Ga4BaSb2O12 (No. 87) / DFT-r2SCAN / total (electronic + ionic) dielectric constant 13.6
HfTiN2 (I41/amd) / DFT-r2SCAN / ρ(300 K) 26.0 μΩ cm